Calculated properties

compound & symmetry & system & method & result \\
\hline
Pd5Zn & P-62m & neutral Pd vacancy (next to 10 Pd and 2 Zn), in the palladium-rich limit, using a cell of 36 atoms & r²SCAN & formation energy 1.3 eV \\
Fe3Al2Si3 & P-1 & Sn substituting for Al (15-fold site), substitution level 1/8 & GAM & substitution energy 1.3 eV \\